Computed values

| Formula | Case | Theory | Remark | Segregation energy from the film's middle (negative if favorable) [eV per Mg] |
|---|---|---|---|---|
| polar o-phase (Pca21) HfO₂ (001) film with 6 layers of metal ions and vacuum on both sides | polar axis [001], 1×2 slab with 2 OH⁻ added to the positively poled face and 2 H⁺ to the negatively poled face, 1 Hf replaced by Mg and 1 O removed per 52 Å² cell, Mg in the outermost cation layer of the negatively poled face | PBEsol on r2SCAN+rVV10 geometries | the same calculation in r2SCAN+rVV10 missed its lab check; the doped film is only metastable with the dopants in the middle | -0.979 |